formula  symmetry  system  functional  remark  result
gas-phase dissociative ionization e⁻ + EtSH → C2H5 + SH⁺ + 2 e⁻  -  parent molecule: ethanethiol  PBE0-D3(BJ)//ωB97X-D3(BJ)  not checked against measurements  thermodynamic threshold (T = 0 K) 13.41 eV
NiAl  Pm-3m  diffusion of interstitial C, CH4 and H2 partial pressures of 1 bar each, dilute-solution approximation, compound formation neglected  RPBE + harmonic transition-state theory on rescaled r²SCAN geometries and vibrations  not checked against measurements  log10 P (permeability in atoms/m/s, T = 100 °C) -30.2; log10 P (permeability in atoms/m/s, T = 400 °C) -4.3; log10 P (permeability in atoms/m/s, T = 800 °C) 7.9
TiN  Fm-3m  Al diffusion by exchange with a vacancy, Ti-site substitutional–vacancy pair, vacancy also on the Ti site  r2SCAN  -  q_Bader(Al) at the transition state 2.54 e; m_Al at the TS 0.0 Bohr magnetons; relaxation volume at the saddle point 1.1 Å³; shortest Al-N interatomic distance at the saddle point 1.88 Å
disordered RuO2 layer on Ru(0001), with 3.8 OH per nm² (a model of ruthenium's native oxide)  -  tetrakis(dimethylamido)hafnium adsorbed, A = 1.57 nm², P = 10 Pa  transition-state theory on rev-vdW-DF2//r²SCAN+rVV10  not checked against measurements; a structure isn't fully relaxed; includes a change of the surface's moments; includes a rearrangement of the surface; its electronic state is in doubt; one patch of a glass that a learned potential made  common logarithm of the fraction of sites occupied by the intact molecule at equilibrium at 250 °C, disregarding reactions 0.0
the reaction CHCHCHCHCCHCHCH* → CHCHCHCHC* + CHCHCH* on Al-terminated θ-CuAl2(001)  -  -  rev-vdW-DF2  the surface itself rearranges  length of the breaking C-C bond at the TS 2.35 Å; magnitude of the imaginary frequency at the transition state in the rigid-slab approximation 289 cm^-1; net Bader charge of the adsorbate at the transition state -5.12 e; ZPE correction to Ea,fwd -0.07 eV
antipolar Pbca phase of HfO2 with Be substituted on 3.12% of the cation sites and 1.56% of the O sites vacant for charge compensation  -  cell and ions relaxed to zero stress, single Hf31BeO63 SQS cell  r2SCAN  not checked against measurements  smallest pseudocubic lattice constant 5.022 Å; intermediate pseudocubic lattice constant 5.049 Å; longest edge of the pseudocubic cell 5.225 Å
CuAu-ordered Ga0.5Al0.5As  P-4m2  Hf substituting for Al, ordered alloy  r2SCAN  -  net atomic charge of Hf from Bader analysis, defect charge state +1 1.84 e; net atomic charge of Hf from Bader analysis, defect charge state 0 1.67 e
CaIrSi3  I4mm  r2SCAN structure  HSE06 + Boltzmann transport with a constant mean free path  the same calculation in r2SCAN missed its lab check  ordinary Hall coefficient for B ∥ a and ωcτ ≪ 1 at 295 K (RH < 0 for electrons) 3.65 ×10⁻¹⁰ m³/C; initial slope dρ_H/dB of the ordinary Hall resistivity at 295 K for B ∥ c (negative if electron-like) -0.112 ×10⁻¹⁰ m³/C; ordinary RH at 295 K (low-field limit, directional average, negative if electron-like) 2.40 ×10⁻¹⁰ m³/C
InP  F-43m  constant hydrostatic P = 8 GPa, tension ∥ [111], other σij relaxed, σ and ε referenced to the state under P alone  r2SCAN  -  dilatation at 15% applied strain in tension 7.0 %; dilatation at 17.5% applied strain in tension 8.5 %; dilatation at 20% applied strain in tension 10.0 %; dilatation at 22.5% applied strain in tension 11.6 %; dilatation at 23.8% applied strain in tension 12.6 %; dilatation at 25% applied strain in tension 13.5 %
Cu  Fm-3m  intrinsic stacking fault on (111), short supercell  RPBE on r²SCAN geometries  the same calculation in r2SCAN missed its lab check on alloys  fault energy per unit area 36.2 mJ/m²
gas-phase reaction Si(CH3)3(N(CH3)2) + cyclo[NHSiH2NHSiH2] → Si(CH3)3(cyclo[NSiH2NHSiH2]) + HN(CH3)2  -  second reactant: a molecular model of a silazane ring of two Si; surface modeled: silicon nitride  ωB97X-D3(BJ)  -  r_Si–N (new bond in product 1) 1.73 Å; Mayer bond order (MBO) of the newly formed Si–N bond in the first product 1.06; Si Hirshfeld charge (reaction site, first product) 0.43 e; length of the new hydrogen–nitrogen bond in the second reaction product 1.01 Å; Mayer bond order between the newly bonded H and N atoms in the second product 0.98
a free-standing (101) film of 4 cation layers cut from rutile (P42/mnm) GeO2  -  bare  one-shot HSE06 on r²SCAN+rVV10 orbitals and geometries  not checked against measurements; the k-mesh can miss a band edge  ionisation energy I (mean of top and bottom faces) 8.68 eV; average electron affinity (EA) of the top and bottom surfaces 5.30 eV; computed band gap Eg (counting any surface states) 3.38 eV
silicon (100) surface, 2×1 dimer reconstruction, with one hydrogen atom on each dimer atom  -  reaction Si-H* + Mo(PhEt)2 → Si-Mo(PhEt)(PhEt·H)* (Mo(PhEt)2 = bis(ethylbenzene)molybdenum), 1.18 nm² periodic slab model  HSE06-D3(BJ)//r²SCAN+rVV10  r2SCAN+rVV10 missed its lab check on barriers; a lower path may exist; an electron probably moves on adsorption; crowded by its periodic images; the saddle may be that of another motion  activation barrier relative to the adsorbed state 1.51 eV
CsCl-type RhAl(110) / C11b WSi2(110) junction  -  bottom-to-top order, 11:8 surface-cell match, maximum strain 2.1%, 13° twist between close-packed rows of successive crystals  RPBE  the same calculation in r2SCAN missed its lab check; an idealized interface  work of adhesion of WSi2 on RhAl 2.43 J m-2
Si2N2O  Cmc21  B substituting for Si, charge +1, spin 1, about C1 symmetry, nucleus: B with 1 O at 1.42 Å and 3 N at 1.53 to 1.65 Å, part of the defect, 1.63 Å from the atom with the most spin  r²SCAN on HSE06 geometries  -  e²qQ/h for ¹¹B -0.95 MHz; net spin within the atom's Voronoi cell -0.028 electrons
F-terminated wurtzite ZnO(10-10) with 11.9 F/nm²  -  reaction Zn(CH3COO)2* → Zn vacancy + Zn(CH3COO)2(g) at a top Zn atom (originally bonded to 4 F and 1 O), in-plane supercell area: 1.34 nm2  RPBE//r²SCAN+rVV10  not checked against measurements; the surface is metastable, as it has a lower form  ΔE_des of the etch product 1.09 eV
polar orthorhombic (Pca21) Hf0.5Zr0.5O2 with C on 6.25% of the cation sites  -  stress-free, one quasi-random Hf15Zr15C2O64 cell, single domain, axis 1 the long one and 3 along the polarization as counted from fluorite  HSE06  not checked against measurements  piezoelectric tensor component e33 -0.67 C/m2; piezoelectric tensor component e31 -1.61 C/m2; piezoelectric tensor component e32 -1.21 C/m2; piezoelectric tensor component e15 -0.29 C/m2; piezoelectric tensor component e24 0.41 C/m2
non-crystalline In-Zn oxide of metal composition In:Zn = 1:2  -  O atom (bonded to 1 In and 3 Zn at 1.96 to 2.30 Å), quenched, defect-free, sample ID 2  r2SCAN  such values missed their lab check; a learned potential made the glass  ¹⁷O quadrupole coupling constant (C_Q) 4.77 MHz; EFG tensor asymmetry 0.62
IrO2/o-Hf0.5Zr0.5O2/IrO2 stack in short circuit ((001)-oriented Pca2_1 film, O-terminated (100) electrodes)  -  4 cation planes thick, ordered alloy, rutile IrO2 strained to fit the film, abrupt single-domain model, polarization counted from cubic fluorite, polarity named as it started, planes counted from the interface that the polarization points away from  r²SCAN+rVV10  not checked against measurements; the film distorted out of its phase  out-of-plane polar offset Δz(cation–anion) at cation plane 2 -0.04 Å; out-of-plane polar offset Δz(cation–anion) at cation plane 3 0.08 Å
an isolated pair of neutral Ba and W atoms  -  lowest electronic state found, spin-unrestricted  scalar-relativistic r²SCAN  spin-contaminated, so the true ground state's may differ  number of excess majority-spin electrons at a distance of 0.7 Å 2; number of excess majority-spin electrons at a distance of 1.5 Å 0.00; number of excess majority-spin electrons at a distance of 1.6 Å 0.00; number of excess majority-spin electrons at a distance of 1.8 Å 0.00; number of excess majority-spin electrons at a distance of 2 Å 0.00; number of excess majority-spin electrons at a distance of 2.6 Å 4
gaseous InH2(CO)  -  name: carbonyldihydridoindium  ωB97M-V//ωB97X-D3(BJ)  not checked against measurements  ionization energy (adiabatic) 6.30 eV
solid In(iPr-amd)2Cl  -  molecular crystal, space group C2/c, 2 formula units per primitive cell  rev-vdW-DF2  this method missed its lab check on differences between like compounds; melting and decomposition are ignored; this method overstates metal-organics' vapor pressures, on average over tenfold; this functional's sublimation energies depend on the pseudopotentials  log10(p_vap/Pa) at 25 °C -5.9; log10(p_vap/Pa) at 125 °C 0.3; log10(p_vap/Pa) at 175 °C 2.3; log10(p_vap/Pa) at 225 °C 3.9; subl. temp. (VP = 1 mmHg) 443 K
monoclinic ZrO2  -  interstitial Fe  DD-RSH-CAM  -  distance between Fe and its nearest neighbor O in the +4 charge state 1.78 Å; distance between Fe and its nearest neighbor O in the +3 charge state 1.82 Å; distance between Fe and its nearest neighbor O in the +2 charge state 1.96 Å; distance between Fe and its nearest neighbor O in the +1 charge state 1.97 Å; distance between Fe and its nearest neighbor O in the 0 charge state 1.96 Å; distance between Fe and its nearest neighbor O in the -2 charge state 1.97 Å
gaseous Ru(OH)3  -  name: trihydroxoruthenium  B2GP-PLYP-D3(BJ)//ωB97X-D3(BJ)  -  electronic energy of the S = 3/2 state relative to the S = 1/2 state 0.44 eV